DFT results

We ran r2SCAN meta-GGA on a C dangling bond (backed by three Si, a C adatom over a second-layer C) with added Cl near the interface of SiO2 on the polar faces of 4H-SiC (0.4 Å into the amorphous SiO2 from interface 1, the Si face, (0001), of 4H-SiC against SiO2) (remark: one site in one model; a metastable level in HSE06; a lower structure may be missing; the passivant also bonds to other atoms; the defect moves or rebonds away from this site; a nearby site is lower; a lower state of another sort isn't counted; the same calculation in HSE06 missed its lab check) and found that its transition level above valence band of 4H-SiC (+2/+1) is 1.30 eV.